Relaxed structures from a DFT study of the reaction O-In(acac)2* + H2O → O-In(OH)(acac)* + Hacac (co-reactant's ligand exchange; following O-H* + In(acac)3 → O-In(acac)2* + Hacac; the grafted In is bonded to one O and one OH of the surface) on α-cristobalite SiO2(101) with 4.9 single silanols per nm²

They can include metastable forms, forms that only their symmetry keeps from distorting, and reference structures, such as a clean host or a free molecule. Many lattices were held, and may come from another functional. Learned potentials proposed many of the starting structures, and made any amorphous part.

A slab (5 C, 23 H, 1 In, 67 O and 32 Si atoms), relaxed in r2SCAN+rVV10 with the first 40 atoms held:
128
Lattice="12.8567 0 0 -2.0524 12.6918 0 0 0 27.5" pbc="T T F"
H 7.08 2.814 6
H 3.353 5.987 6
H -0.375 9.16 6
H 8.755 12.333 6
H 1.73 0.184 6.474
H 10.859 3.357 6.474
H 7.132 6.53 6.474
H 3.405 9.703 6.474
O 5.86 1.102 7.332
O 2.133 4.275 7.332
O 11.262 7.448 7.332
O 7.535 10.621 7.332
Si 6.589 2.542 7.355
Si 2.862 5.715 7.355
Si -0.866 8.888 7.355
Si 8.264 12.061 7.355
Si 2.254 0.294 7.843
O 9.266 0.518 7.774
Si 11.383 3.467 7.843
O 5.539 3.691 7.774
Si 7.656 6.64 7.843
O 1.812 6.864 7.774
Si 3.929 9.813 7.843
O 10.942 10.037 7.774
O 0 2.816 7.898
O 9.129 5.989 7.898
O 5.402 9.162 7.898
O 1.675 12.335 7.898
Si 5.232 0.017 8.345
O 2.383 1.84 8.29
Si 1.505 3.19 8.345
O 11.512 5.013 8.29
Si 10.634 6.363 8.345
O 7.785 8.186 8.29
Si 6.907 9.536 8.345
O 4.058 11.358 8.29
O 7.806 2.577 8.414
O 4.078 5.75 8.414
O 0.351 8.923 8.414
O 9.48 12.096 8.414
Si 1.653 8.066 8.844
Si 10.776 11.239 8.849
Si 9.108 1.719 8.857
O 10.409 2.677 8.865
Si 5.376 4.891 8.852
O 6.68 5.847 8.867
O 2.953 9.025 8.869
O -0.771 12.187 8.869
O 5.259 0.648 9.833
O 1.508 3.841 9.82
O 10.681 7 9.825
O 6.922 10.171 9.826
O 5.162 4.311 10.345
O 1.465 7.482 10.338
O 10.554 10.657 10.341
O 8.941 1.15 10.358
Si 4.636 0.431 11.301
O 0.175 2.144 11.304
Si 0.903 3.592 11.293
O 9.231 5.344 11.258
Si 10.034 6.75 11.277
O 5.512 8.518 11.297
Si 6.291 9.941 11.291
O 1.756 11.717 11.29
O 9.02 7.96 11.61
O 5.283 11.148 11.636
O 3.625 1.632 11.662
O -0.136 4.775 11.662
Si 9.447 1.348 11.888
Si 5.71 4.496 11.859
Si 1.992 7.673 11.852
Si 11.078 10.832 11.859
O 7.178 3.85 12.009
O -0.3 10.18 12.005
O 10.924 0.726 12.098
O 3.456 7.039 12.066
O 5.863 6.064 12.236
O 2.128 9.252 12.222
O 9.567 2.913 12.283
Si 1.227 10.575 12.288
O -1.612 12.385 12.268
O 5.792 0.403 12.424
Si 12.466 1.086 12.402
O 2.11 3.667 12.358
Si 8.701 4.27 12.357
O 11.195 6.755 12.4
Si 5 7.419 12.374
O 7.487 9.958 12.378
O 8.403 0.577 12.843
Si 3.389 2.779 12.796
Si -0.324 5.929 12.791
O 0.944 6.938 12.832
Si 8.784 9.076 12.762
Si 5.087 12.254 12.819
O 4.693 3.743 12.866
O 10.082 10.042 12.857
O -0.221 1.694 13.895
O 8.907 4.875 13.853
O 5.243 7.962 13.887
O 1.415 11.128 13.852
H 8.711 5.806 14.011
H 0.902 11.906 14.121
H 0.678 1.922 14.178
O 2.965 2.137 14.21
O 8.511 8.325 14.182
O 4.88 11.553 14.237
O -0.432 5.328 14.289
H 4.555 8.533 14.272
H 7.582 8.341 14.449
H 11.67 4.761 14.477
H 3.521 1.497 14.735
H 3.427 6.603 15.317
H 1.712 6.96 15.303
O 3.116 9.201 15.275
In 3.205 11.33 15.308
O 4.12 0.305 15.647
C 2.61 7.001 15.927
C 2.91 8.418 16.282
H 4.197 0.602 16.558
H 2.471 6.371 16.804
O 3.559 11.113 17.4
C 2.979 8.807 17.621
C 3.334 10.073 18.108
H 2.799 8.035 18.357
C 3.494 10.273 19.585
H 4.512 10.62 19.784
H 2.819 11.068 19.913
H 3.299 9.367 20.156

A slab (5 C, 23 H, 1 In, 67 O and 32 Si atoms), relaxed in r2SCAN+rVV10 with the first 40 atoms held:
128
Lattice="12.8567 0 0 -2.0524 12.6918 0 0 0 27.5" pbc="T T F"
H 7.08 2.814 6
H 3.353 5.987 6
H -0.375 9.16 6
H 8.755 12.333 6
H 1.73 0.184 6.474
H 10.859 3.357 6.474
H 7.132 6.53 6.474
H 3.405 9.703 6.474
O 5.86 1.102 7.332
O 2.133 4.275 7.332
O 11.262 7.448 7.332
O 7.535 10.621 7.332
Si 6.589 2.542 7.355
Si 2.862 5.715 7.355
Si -0.866 8.888 7.355
Si 8.264 12.061 7.355
Si 2.254 0.295 7.843
O 9.267 0.518 7.773
Si 11.383 3.467 7.843
O 5.539 3.691 7.773
Si 7.656 6.64 7.843
O 1.812 6.864 7.773
Si 3.929 9.813 7.843
O 10.941 10.037 7.773
O 0 2.816 7.898
O 9.129 5.989 7.898
O 5.402 9.162 7.898
O 1.675 12.335 7.898
Si 5.232 0.017 8.345
O 2.383 1.84 8.29
Si 1.505 3.19 8.345
O 11.512 5.013 8.29
Si 10.634 6.363 8.345
O 7.785 8.186 8.29
Si 6.907 9.536 8.345
O 4.058 11.358 8.29
O 7.806 2.577 8.414
O 4.078 5.75 8.414
O 0.351 8.923 8.414
O 9.481 12.096 8.414
Si 9.109 1.722 8.851
O 10.41 2.678 8.867
Si 5.377 4.895 8.854
O 6.683 5.846 8.867
Si 1.65 8.066 8.853
O 2.955 9.021 8.865
Si 10.775 11.234 8.851
O -0.774 12.187 8.868
O 5.234 0.617 9.848
O 1.512 3.827 9.829
O 10.669 7.008 9.821
O 6.973 10.18 9.813
O 10.53 10.635 10.33
O 8.93 1.164 10.358
O 5.174 4.349 10.362
O 1.462 7.496 10.352
O 5.505 8.518 11.225
Si 6.3 9.93 11.246
Si 4.625 0.412 11.329
O 0.159 2.141 11.311
Si 0.893 3.586 11.299
O 9.241 5.336 11.253
Si 10.028 6.756 11.273
O 1.772 11.703 11.409
O 5.279 11.143 11.534
O 8.989 7.944 11.617
O 3.643 1.643 11.68
O -0.146 4.771 11.656
Si 11.084 10.801 11.843
Si 9.442 1.348 11.884
Si 5.697 4.542 11.884
Si 1.971 7.694 11.878
O -0.31 10.135 11.949
O 10.913 0.729 12.1
O 7.167 3.899 12.055
O 3.451 7.071 12.067
O -1.627 12.364 12.222
O 9.535 2.905 12.318
O 5.839 6.104 12.3
O 2.09 9.251 12.292
O 5.828 0.428 12.419
Si 12.468 1.056 12.386
O 2.084 3.637 12.389
Si 8.702 4.285 12.364
O 11.192 6.769 12.389
Si 4.985 7.474 12.356
O 7.454 9.947 12.376
Si 1.172 10.583 12.421
Si 5.096 12.217 12.728
O 8.413 0.541 12.834
Si 3.392 2.789 12.803
Si -0.337 5.925 12.79
O 0.948 6.899 12.841
Si 8.766 9.076 12.758
O 10.061 10.038 12.847
O 4.678 3.773 12.872
O 5.27 8.13 13.828
O -0.235 1.632 13.899
O 8.952 4.909 13.853
O 1.078 11.09 13.946
H 8.744 5.841 14.001
H 4.976 9.042 13.967
O 4.895 11.42 14.11
H 0.661 1.856 14.191
O 3.028 2.149 14.245
O 8.473 8.347 14.191
O -0.529 5.297 14.27
H 11.46 4.911 14.435
H 7.522 8.26 14.357
H 1.636 11.753 14.381
H 3.634 1.527 14.691
H 10.516 2.036 15.078
O 4.462 0.206 15.636
H 9.277 3.214 15.58
In 4.37 12.447 15.755
C 9.84 2.335 15.888
O 7.673 1.414 15.955
C 8.918 1.208 16.203
H 3.957 0.131 16.452
C 9.456 0.025 16.744
H 10.477 2.564 16.746
H 10.534 0.005 16.838
H 7.525 9.651 17.062
O 5.436 11.419 17.209
C 6.723 11.598 17.219
C 7.493 10.459 17.803
H 8.515 10.733 18.055
H 6.973 10.071 18.681
